crystal; space group; functional; result
Ba6Ti2Nb10Si8O51; P1; HSE06; theoretical band gap with spin-orbit coupling 4.32 eV
Gd2B5; P21/c; r2SCAN; "largest spin moment within a sphere 7.03 μB; best other order less best altermagnet -14 meV per magnetic atom"
Nb2Co2Pd; P4/mbm; r2SCAN; formation energy -0.2 eV/atom
Mg4ZnIn4; I4/mmm; r2SCAN; "interband ε2 (0.5 eV) 163; interband ε2 (0.75 eV) 112; interband ε2 (1 eV) 60; interband ε2 (1.25 eV) 45; interband ε2 (1.5 eV) 34; interband ε2 (2 eV) 19"
C6H8CdN10O4; C2/c; r²SCAN+rVV10; "electrons per atom (filled shells, N 2p) 3.4; band centre from the valence band top (filled shells, N 2p) -4.78 eV; electrons per atom (filled shells, H 1s) 0.6; band centre from the valence band top (filled shells, H 1s) -6.64 eV"
Zr2PtSi2; C2/m; HSE06; theoretical band gap 0.0 eV
Sc5Ni2Ga5; C2/m; r2SCAN; "interband ε2 (0.5 eV) 53; interband ε2 (0.75 eV) 33; interband ε2 (1 eV) 29; interband ε2 (1.25 eV) 28; interband ε2 (1.5 eV) 22; interband ε2 (2 eV) 19"
CaCuP; P63/mmc; r2SCAN; "bulk over shear modulus 1.41; longitudinal sound speed 6.21 km/s; transverse sound speed 3.76 km/s; mean sound speed 4.15 km/s; Debye temperature 469 K; minimum lattice thermal conductivity 1.1 W/(m K)"
FeTeS; Pmn21; r²SCAN shifted to the HSE06 gap; "theoretical onset above band gap 1.00 eV; onset of direct absorption at 10 per μm 2.19 eV; direct absorption at 589 nm 0.36 per μm; efficiency of an ideal solar cell 0.5 μm thick by direct absorption 9.2 %"
Sr2CuCoN2; Pmmm; r2SCAN; "nearest neighbours (Co–N) 1.80 Å; nearest neighbours (Cu–N) 1.88 Å; nearest neighbours (Sr–N) 2.61 Å"
BiInSbO6; P42nm; HSE06; theoretical band gap with spin-orbit coupling 0.00 eV
VSe2 (vanadium diselenide); R-3m; HSE06; theoretical band gap 0.0 eV
Fe2Ni5Rh; Pbam; r²SCAN + SOC; "magnetic anisotropy constant 0.15 MJ/m³; magnetic anisotropy energy 0.012 meV per magnetic atom; magnetic anisotropy field 0.28 T; magnetic hardness parameter 0.32; bound on the energy product 240 kJ/m³; spin magnetisation 1.36 T"
La3Mg; Pm-3m; r2SCAN; "colour CIELAB (L*) 88; colour CIELAB (a*) -1; colour CIELAB (b*) 5; colour CIELAB (C*) 6"
ScRh2Sb; I4/mmm; r2SCAN; "nearest neighbours (Rh–Sb) 2.80 Å; nearest neighbours (Sc–Rh) 2.80 Å"
TlUH2Br8; P-1; r²SCAN+rVV10; bulk modulus 10 GPa